{"compound": "thallium chromium vanadium iodide (TlCrVI6)", "space_group": "P312, #149", "system": "(11-20) face, 3.5-Å-thick slab", "method": "HISS", "largest local spin magnetic moment μ_spin [μB]": 3.763}
{"compound": "cesium rubidium yttrium selenide (CsRbY2Se4)", "space_group": "P-6m2, #187", "system": "neutral yttrium vacancy defect, periodic cell with 32 atoms", "method": "DFT-PBEsol", "largest local spin magnetic moment μ_spin [μB]": 0.348}
{"compound": "tantalum vanadium oxide (Ta2VO6)", "space_group": "P-31m, #162", "system": "(11-20) face, 7.7-Å-thick slab", "method": "DFT-r2SCAN", "largest local spin magnetic moment μ_spin [μB]": 2.211}
{"compound": "Fe-Pt-Pd-Ni compound Fe2PtPdNi2", "space_group": "P4/mmm, #123", "system": "(110) face, 11.1-Å-thick slab", "method": "HISS", "remark": "doubtful: the cells may be in different spin or electronic states, so their differences needn't come from the stated change", "largest local spin magnetic moment μ_spin [μB]": 3.437}
{"compound": "YbVO3", "space_group": "Pnma", "system": "(001) surface, 5.2 Å film", "method": "DFT-PBEsol", "remark": "doubtful: the result may have an error that comes from the set-up or the analysis", "largest local spin magnetic moment μ_spin [μB]": 0.825}
{"compound": "cesium molybdenum fluoride (Cs2MoF5)", "space_group": "P4/mmm, #123", "method": "TM", "largest local spin magnetic moment μ_spin [μB]": 2.465}
{"compound": "lithium manganese fluoride (LiMnF4)", "space_group": "P21/c, #14", "system": "(010) face, 11.6-Å-thick slab", "method": "r2SCAN+rVV10", "largest local spin magnetic moment μ_spin [μB]": 3.420}
{"compound": "uranium vanadium oxide (UV2O6)", "space_group": "P-31m, #162", "method": "PBEsol+SOC", "largest local spin magnetic moment μ_spin [μB]": 1.287, "highest atom-resolved orbital moment mL in absolute value [μB]": 1.373}